r²SCAN gives N24Si17V in Pm, no. 6 (remark: the magnetic order is undecided) a largest local moment of 0.75 μB, a J_s of 0.03 T and a min(E_non-FM) − E_FM of 0.0 meV per magnetic atom. the study of a defect in HSE06 (with r2SCAN+rVV10's lattice and size correction) gives Cl_As in ordered In0.5Ga0.5As0.5P0.5 in R3m, no. 160 a donor ionisation energy E_C − E_D calculated with HSE06 of 0.03 eV. r²SCAN gives O32Sn7TcW8 in C2, no. 5 a formation enthalpy of -1.97 eV/atom. r2SCAN+U gives AsFeO4 in Pnma, no. 62 a magnetic moment per atom of 0.00 Bohr magnetons per atom. r²SCAN gives Hg2MgSe3 in Imm2, no. 44 an average volume per atom of 28.4 Å^3/atom. HSE gives F3MgTl in Pm-3m, no. 221 a calculated E_g^dir of 5.37 eV. r2SCAN+rVV10 predicts that the (011) surface of TiAsTe in Immm has a surface energy γ of 0.59 J m-2. r²SCAN gives Nb5Sn in Cmmm, no. 65 a magnetic moment per atom of 0.00 Bohr magnetons per atom.